First-principles data

We ran PET-MAD-S 1.6 (machine-learned potential) on Rb4SeTe (space group R-3m) and found that its c44 is 7.03 GPa, its Poisson's ratio ν_H in the Hill approximation is 0.297, its polycrystalline longitudinal sound velocity is 2.607 km/s, its polycrystalline transverse sound velocity is 1.400 km/s and its Debye temperature from elastic constants is 128.8 K.